Simulation summary

Q: What does DFT (PBEsol) give for Mg3Li2Au [P-3m1]?
A: The formation energy is -0.32 eV per atom.

Q: What does MACE-MPA-0+D3(BJ) (machine-learned potential) give for the (010) surface of YSc2N3 [Immm] (6.9 Å film)?
A: The surface energy is 1.68 J/m².

Task: estimate the revPBE result for the (11-20) face of CdZnSeTe [P3m1] (slab thickness = 6.4 Å).
Answer: electron affinity 3.45 eV

Q: What does WC give for the (0 0 1) face of iron [Fm-3m] (slab thickness = 7.3 Å)?
A: The magnetic moment is 1.52 μB per atom.

Task: estimate the DFT (PBE) result for a neutral C vacancy defect (site 4 of 4) in CaMgC4 [Cm] (supercell size: 24 atoms) (remark: doubtful).
Answer: largest spin moment on one atom 0.465 μB

Q: What does DFT (PBE) give for O substituting for N (3-fold site) in V2SiN2S2 [P-6m2] (under -2.4% of biaxial strain in the (0001) plane (on the ordered crystal's own axes), 1 in 8)?
A: The theoretical gap between filled and empty levels is 0.000 eV.

Q: What does DFT-LDA give for a sheet of PbS?
A: The ionization energy is 4.55 eV.

Q: What does DFT (PBEsol) give for a (10-10)-oriented film of tantalum hemicarbide (~8 Å thick, outermost Ta replaced by V) (remark: doubtful)?
A: The largest spin moment on one atom is 1.079 μB.

Q: What does DFT (PBEsol) give for the (11-20) surface of In5N2As3 [R3m] (4.0 Å film)?
A: The surface energy is 0.33 J/m².

Q: What does PET-OMAD-S (machine-learned potential) give for GeSiC [P3m1]?
A: The formation energy is 0.38 eV per atom.

When TaC (phase not stated) is measured, the mean surface energy is 1.29 J/m² (1373 K).
Q: What does DFT (PBE) give for the (11-20) face of WC-type tantalum monocarbide [P-6m2] (slab thickness = 9.1 Å) (remark: doubtful: it includes the strain energy of another functional's geometry)?
A: The surface energy is 2.62 J/m².

Task: estimate the PW91 result for the (010) surface of SnSi7 [Cmm2] (19.0 Å film, hydrogen-capped).
Answer: electron affinity 3.95 eV

Q: What does GW (G0W0@PBE) give for Li3Al2GaO6 [C2/m]?
A: The theoretical band gap is 7.83 eV.

Task: estimate the DFT-LDA result for a sheet of Bi3Sb3SeS2Te6 (remark: doubtful: the cell and its end members may not have kept one structure).
Answer: energy of mixing from BiSbSeTe2 and BiSbSTe2 as such sheets -0.050 meV/atom

Q: What does DFT (PBE) give for Sc substituting for Zr (site 2 of 2) in HfZr3O8 [Pmm2] (1 in 6) (remark: doubtful)?
A: The net spin moment of the cell is 0.323 μB and the largest spin moment on one atom is 0.026 μB.

Q: What does r2SCAN meta-GGA give for a (11-20)-oriented film of CoPt (approx. thickness: 8 Å, orientation: {110} (parent cubic basis), substitution: Fe for outermost Co)?
A: The work function is 4.75 eV.